Computed values

- ordered Ba₀.₂₅Sr₀.₇₅GaSi (P6̄m2, hexagonal): PET-OMAD-S (machine-learned potential) elastic-constant Debye temperature TD 334.6 K
- In3PAsN (Imm2): GGA-PBEsol elastic-constant Debye temperature TD 272.7 K